| Formula | Symmetry | Theory | Result |
|---|---|---|---|
| IrSi$_{3}$P$_{3}$ | #8 | r2SCAN, of the electrons alone, at long wavelengths | n$_{max}$ − n$_{min}$ 0.207; refractive index 3.652 |
| magnesium orthostannate | #65 | HSE06 | theoretical minimum direct band gap 5.14 eV |